Relaxed structures from a DFT study of CH3CHI adsorbed on Mo(110) precovered with 5.3 Br per nm²

They can include metastable forms and reference structures, such as a clean host or a free molecule. Learned potentials proposed many of the starting structures, and made any amorphous part.

A slab (Br6C2H4IMo64), relaxed in rev-vdW-DF2 with the first 32 atoms held:
77
Lattice="10.9074 0 0 -3.6358 10.2836 0 0 0 27.5" pbc="T T F"
Mo 0 0 6
Mo 2.727 0 6
Mo 5.454 0 6
Mo 8.181 0 6
Mo -0.909 2.571 6
Mo 1.818 2.571 6
Mo 4.545 2.571 6
Mo 7.272 2.571 6
Mo -1.818 5.142 6
Mo 0.909 5.142 6
Mo 3.636 5.142 6
Mo 6.363 5.142 6
Mo -2.727 7.713 6
Mo 0 7.713 6
Mo 2.727 7.713 6
Mo 5.454 7.713 6
Mo 0.909 1.285 8.226
Mo 3.636 1.285 8.226
Mo 6.363 1.285 8.226
Mo 9.089 1.285 8.226
Mo 0 3.856 8.226
Mo 2.727 3.856 8.226
Mo 5.454 3.856 8.226
Mo 8.181 3.856 8.226
Mo -0.909 6.427 8.226
Mo 1.818 6.427 8.226
Mo 4.545 6.427 8.226
Mo 7.272 6.427 8.226
Mo -1.818 8.998 8.226
Mo 0.909 8.998 8.226
Mo 3.636 8.998 8.226
Mo 6.363 8.998 8.226
Mo 10.887 0.007 10.412
Mo 9.995 2.538 10.446
Mo 7.283 2.575 10.39
Mo 1.836 10.274 10.441
Mo 2.714 0 10.476
Mo 1.819 2.557 10.479
Mo 4.524 2.583 10.491
Mo -1.814 5.136 10.468
Mo 0.913 5.145 10.464
Mo 3.631 5.15 10.454
Mo 6.356 5.146 10.471
Mo -2.695 7.697 10.483
Mo 0.005 7.706 10.487
Mo 2.744 7.729 10.465
Mo 5.436 7.725 10.466
Mo 4.53 10.273 10.478
Mo -0.01 3.919 12.509
Mo 3.637 1.269 12.612
Mo 6.369 1.296 12.602
Mo 9.038 1.379 12.598
Mo 5.547 3.778 12.559
Mo 8.22 3.859 12.642
Mo 1.822 6.388 12.567
Mo 7.251 6.442 12.551
Mo 6.405 8.969 12.592
Mo -1.93 9.065 12.591
Mo 4.495 6.398 12.699
Mo 0.905 8.967 12.654
Mo 3.594 8.989 12.694
Mo 0.915 1.224 12.754
Mo 2.776 3.855 12.836
Mo -0.863 6.405 12.917
C 2.435 2.012 14.185
H 1.486 2.658 14.165
Br 5.103 8.181 14.748
Br 0.805 5.21 14.779
Br 8.205 5.412 14.793
Br -0.754 8.386 14.781
Br 2.332 10.224 14.793
Br 10.189 1.199 14.921
I 4.528 4.628 14.989
C 2.748 1.722 15.643
H 3.828 1.596 15.812
H 2.247 0.799 15.976
H 2.405 2.541 16.299

A slab (Br6C2H4IMo64), relaxed in rev-vdW-DF2 with the first 32 atoms held:
77
Lattice="10.9074 0 0 -3.6358 10.2836 0 0 0 27.5" pbc="T T F"
Mo 0 0 6
Mo 2.727 0 6
Mo 5.454 0 6
Mo 8.181 0 6
Mo -0.909 2.571 6
Mo 1.818 2.571 6
Mo 4.545 2.571 6
Mo 7.272 2.571 6
Mo -1.818 5.142 6
Mo 0.909 5.142 6
Mo 3.636 5.142 6
Mo 6.363 5.142 6
Mo -2.727 7.713 6
Mo 0 7.713 6
Mo 2.727 7.713 6
Mo 5.454 7.713 6
Mo 0.909 1.285 8.226
Mo 3.636 1.285 8.226
Mo 6.363 1.285 8.226
Mo 9.089 1.285 8.226
Mo 0 3.856 8.226
Mo 2.727 3.856 8.226
Mo 5.454 3.856 8.226
Mo 8.181 3.856 8.226
Mo -0.909 6.427 8.226
Mo 1.818 6.427 8.226
Mo 4.545 6.427 8.226
Mo 7.272 6.427 8.226
Mo -1.818 8.998 8.226
Mo 0.909 8.998 8.226
Mo 3.636 8.998 8.226
Mo 6.363 8.998 8.226
Mo 10.887 0.007 10.412
Mo 9.994 2.539 10.447
Mo 7.283 2.576 10.39
Mo 1.836 10.274 10.441
Mo 2.715 0 10.476
Mo 1.819 2.557 10.478
Mo 4.524 2.583 10.491
Mo -1.814 5.136 10.468
Mo 0.913 5.146 10.464
Mo 6.356 5.146 10.471
Mo 3.631 5.151 10.454
Mo -2.695 7.697 10.483
Mo 0.005 7.706 10.486
Mo 2.745 7.729 10.465
Mo 5.436 7.726 10.465
Mo 4.53 10.274 10.478
Mo -0.01 3.92 12.509
Mo 3.639 1.271 12.612
Mo 6.372 1.296 12.601
Mo 9.039 1.378 12.599
Mo 5.547 3.779 12.559
Mo 8.219 3.858 12.643
Mo 1.823 6.388 12.568
Mo 7.251 6.442 12.55
Mo 6.405 8.968 12.591
Mo -1.931 9.066 12.59
Mo 4.495 6.397 12.7
Mo 0.907 8.967 12.652
Mo 3.594 8.991 12.695
Mo 0.915 1.223 12.755
Mo 2.777 3.853 12.833
Mo -0.863 6.404 12.923
C 2.435 2.01 14.184
H 1.499 2.675 14.162
Br 5.104 8.182 14.749
Br 0.801 5.218 14.781
Br 8.204 5.413 14.793
Br -0.757 8.389 14.78
Br 2.33 10.226 14.793
Br 10.193 1.207 14.922
I 4.527 4.63 14.992
C 2.738 1.718 15.644
H 3.814 1.562 15.819
H 2.211 0.81 15.978
H 2.414 2.546 16.298

A slab (Br6C2H4IMo64), relaxed in rev-vdW-DF2 with the first 32 atoms held:
77
Lattice="10.9074 0 0 -3.6358 10.2836 0 0 0 27.5" pbc="T T F"
Mo 0 0 6
Mo 2.727 0 6
Mo 5.454 0 6
Mo 8.181 0 6
Mo -0.909 2.571 6
Mo 1.818 2.571 6
Mo 4.545 2.571 6
Mo 7.272 2.571 6
Mo -1.818 5.142 6
Mo 0.909 5.142 6
Mo 3.636 5.142 6
Mo 6.363 5.142 6
Mo -2.727 7.713 6
Mo 0 7.713 6
Mo 2.727 7.713 6
Mo 5.454 7.713 6
Mo 0.909 1.285 8.226
Mo 3.636 1.285 8.226
Mo 6.363 1.285 8.226
Mo 9.089 1.285 8.226
Mo 0 3.856 8.226
Mo 2.727 3.856 8.226
Mo 5.454 3.856 8.226
Mo 8.181 3.856 8.226
Mo -0.909 6.427 8.226
Mo 1.818 6.427 8.226
Mo 4.545 6.427 8.226
Mo 7.272 6.427 8.226
Mo -1.818 8.998 8.226
Mo 0.909 8.998 8.226
Mo 3.636 8.998 8.226
Mo 6.363 8.998 8.226
Mo 3.627 5.125 10.444
Mo 9.086 5.124 10.444
Mo 2.731 7.73 10.442
Mo 4.54 10.28 10.448
Mo 0.011 0.007 10.472
Mo 5.461 0.004 10.472
Mo 1.804 2.576 10.488
Mo 4.533 2.56 10.458
Mo 7.276 2.572 10.452
Mo 9.993 2.569 10.474
Mo 6.358 5.14 10.461
Mo 0.902 5.152 10.464
Mo -2.718 7.729 10.45
Mo 0.004 7.715 10.472
Mo 5.461 7.711 10.462
Mo -0.898 10.28 10.49
Mo 6.428 1.243 12.622
Mo 9.016 1.315 12.613
Mo 8.213 3.846 12.629
Mo 5.418 3.929 12.607
Mo -0.929 6.424 12.603
Mo 1.826 6.42 12.601
Mo 7.284 6.383 12.599
Mo 4.531 6.474 12.591
Mo 6.4 8.921 12.632
Mo 3.598 9.017 12.632
Mo 0.987 1.224 12.668
Mo 3.546 1.36 12.663
Mo 2.836 3.814 12.656
Mo -0.061 3.934 12.688
Mo 0.987 8.93 12.67
Mo -1.92 9.035 12.689
Br -0.469 2.067 14.722
Br 6.908 4.699 14.741
Br -0.64 7.963 14.738
Br 4.952 0.678 14.772
Br 1.687 4.869 14.763
Br 4.853 8.123 14.758
H -2.938 9.548 15.342
C -2.878 9.738 16.465
H 1.298 0.407 16.572
H 6.98 9.869 16.775
C -2.187 8.679 17.183
H -1.179 8.775 17.579
I 7.771 6.942 17.735

A slab (Br6C2H4IMo64), relaxed in rev-vdW-DF2 with the first 32 atoms held:
77
Lattice="10.9074 0 0 -3.6358 10.2836 0 0 0 27.5" pbc="T T F"
Mo 0 0 6
Mo 2.727 0 6
Mo 5.454 0 6
Mo 8.181 0 6
Mo -0.909 2.571 6
Mo 1.818 2.571 6
Mo 4.545 2.571 6
Mo 7.272 2.571 6
Mo -1.818 5.142 6
Mo 0.909 5.142 6
Mo 3.636 5.142 6
Mo 6.363 5.142 6
Mo -2.727 7.713 6
Mo 0 7.713 6
Mo 2.727 7.713 6
Mo 5.454 7.713 6
Mo 0.909 1.285 8.226
Mo 3.636 1.285 8.226
Mo 6.363 1.285 8.226
Mo 9.089 1.285 8.226
Mo 0 3.856 8.226
Mo 2.727 3.856 8.226
Mo 5.454 3.856 8.226
Mo 8.181 3.856 8.226
Mo -0.909 6.427 8.226
Mo 1.818 6.427 8.226
Mo 4.545 6.427 8.226
Mo 7.272 6.427 8.226
Mo -1.818 8.998 8.226
Mo 0.909 8.998 8.226
Mo 3.636 8.998 8.226
Mo 6.363 8.998 8.226
Mo 7.276 2.573 10.45
Mo 9.087 5.127 10.442
Mo -2.717 7.729 10.445
Mo 2.73 7.729 10.448
Mo 0.011 0.013 10.456
Mo 5.459 0.002 10.476
Mo 1.809 2.572 10.483
Mo 4.534 2.562 10.468
Mo 9.991 2.57 10.475
Mo 0.906 5.144 10.47
Mo 3.627 5.126 10.451
Mo 6.357 5.143 10.463
Mo 0.01 7.702 10.472
Mo 5.459 7.714 10.461
Mo -0.896 10.276 10.489
Mo 4.539 10.282 10.45
Mo 6.432 1.253 12.618
Mo 9.023 1.327 12.616
Mo 8.203 3.839 12.636
Mo -0.086 3.904 12.644
Mo 5.419 3.932 12.621
Mo -0.903 6.416 12.612
Mo 1.84 6.423 12.62
Mo 7.292 6.379 12.589
Mo 4.534 6.475 12.595
Mo 6.401 8.928 12.607
Mo 3.596 9.011 12.632
Mo 1.001 1.214 12.664
Mo 3.556 1.354 12.665
Mo 2.821 3.821 12.676
Mo 0.974 8.925 12.693
Mo -1.927 9.039 12.654
Br 4.989 0.559 14.736
Br 4.921 8.178 14.744
Br -0.401 1.966 14.75
Br 6.93 4.732 14.758
Br 1.639 4.896 14.787
Br -0.769 7.987 14.762
H 4.256 6.177 16.746
C 2.634 4.822 17.136
H 2.679 6.953 17.07
I 3.755 3.067 17.204
C 3.337 6.112 17.346
H 1.649 4.675 17.587
H 3.624 6.253 18.406
